We ran GW (G0W0@r2SCAN) on LuTe2 (space group No. 12) (start: r²SCAN) and found that its calculated band gap is 1.06 eV.
When the (110) face of FeBi2 (space group No. 140) is calculated with r²SCAN, the surface energy is 0.06 J/m2.
When V3Si (space group No. 86) is calculated with r²SCAN, the total magnetic moment per atom is 0.00 μ_B/atom.
When the (001) face of W2SiB2 (space group No. 59) is calculated with r²SCAN, the electron work function is 4.65 eV.
When Na2Pb2TeSe2 (space group No. 166) is calculated with r2SCAN+rVV10, the E_f is -0.85 eV per atom.
We ran r2SCAN+rVV10 on KInHfTeSe6 (space group No. 149) and found that its total magnetic moment per atom is 0.00 μ_B/atom.
We ran r²SCAN on Mg2RuRh (space group I4/mmm) and found that its calculated band gap is 0.00 eV.
When a Si-on-P substitution in chalcopyrite-type CuPN2 is calculated with r2SCAN+rVV10, against HSE06's band edges, the EA − EV of the dopant is 0.60 eV and the deepest defect level measured from the nearest band edge is 0.60 eV.
We ran r²SCAN on CaCrO4 (space group No. 141) and found that its E_f is -2.53 eV per atom. Experiment gives it a formation enthalpy of -1379 kJ/mol (298.15 K).
When Ba2CuIrO6 (space group No. 87) is calculated with r2SCAN+U, the G is 55 GPa and the elastic modulus (E) is 144 GPa.
We ran r²SCAN on SrLa3Cr2Ru2O12 (space group No. 1) and found that its G is 68 GPa and its elastic modulus (E) is 182 GPa.
When inverse spinel Mg2SnO4 (space group No. 74) is calculated with HSE, the calculated band gap is 4.48 eV.
When Na3Li(C2O4)2 (space group No. 1) is calculated with r2SCAN+rVV10, the G is 20 GPa and the elastic modulus (E) is 52 GPa.
We ran r²SCAN on SrLu5Al5SiO18 (space group No. 4) and found that its calculated band gap is 6.46 eV.
When Cu3VO4 (space group No. 15) is calculated with HSE, the total magnetic moment per atom is 0.00 μ_B/atom.
We ran r2SCAN+D4 on the (01-18) face of ErCl2 (space group No. 160) (remark: may be polar) and found that its surface energy is 0.35 J/m2.